Simulation summary

## orthorhombic Al2Ni3Ru2Si3 (Amm2, No. 38)
DFT (r2SCAN) results
volume: 11.8 Å³ per atom

## triclinic SnCo2Hf4Sb (P-1, No. 2)
DFT (PBEsol) results
volume: 18.9 Å³ per atom

## orthorhombic SnCdKRb (Amm2, No. 38)
DFT (r2SCAN) results
volume: 40.0 Å³ per atom

## monoclinic ordered Ru2Si0.75Ge0.25 (Pm, No. 6)
DFT (PBEsol) results
volume: 13.1 Å³ per atom

## tetragonal Pd4Ti (I4/m, No. 87)
r2SCAN+SOC results
volume: 14.9 Å³ per atom

## monoclinic BiYO4 (P2/c, No. 13)
DFT (r2SCAN) results
volume: 13.1 Å³ per atom

## orthorhombic NbAgS3 (Cmcm, No. 63)
PET-OMAD-S (machine-learned potential) results
volume: 17.9 Å³ per atom

## MoRh4 (I4/mmm)
HISS results
volume: 13.7 Å³ per atom